Computed values

With rSCAN, we obtain for an atomically thin sheet of Cr1 Si1 Te3 (remark: doubtful: it includes the strain energy of another functional's geometry) an enthalpy of formation of -0.3 eV per atom.